When a surface Mo atom (bonded to 10 Mo, and to S of the adsorbate; 0.1 Å above the adsorbate-free surface's top heavy atom; one of 2 alike) beside intact adsorbed H2S on Mo(110) (clean surface) (surface coverage 0.89 nm⁻²) is calculated with r2SCAN+rVV10 (remark: at best metastable, as a reacted form is lower), the shortest bond length Mo-Mo is 2.68 Å, the longest bond length Mo-Mo is 3.16 Å and the bond length Mo-S (to the adsorbate) is 2.45 Å.